Simulation summary

PBEsol run on Sr4FeSbO8 (Cmmm), N substituting for O (next to 1 Fe), 1 in 16 (remark: not the ground state) finished: substitution energy E_sub = 3.76 eV
r2SCAN run on hexagonal Ca3NiAl3Si2(10-10) slab (P-62m), 11.8 Å film finished: electronic DOS in a window of about ±0.2 eV centered on the Fermi energy = 0.575 states/eV per atom
HSEsol run on tetragonal MgAg2SiS4(100) slab (I-42m), 13.7 Å film finished: ionization potential (IP) = 6.94 eV
r2SCAN run on trigonal RaSb2O6(10-11) slab (P-31m), 11.0 Å film (remark: doubtful: the cell isn't fully relaxed) finished: calculated bandgap energy = 2.97 eV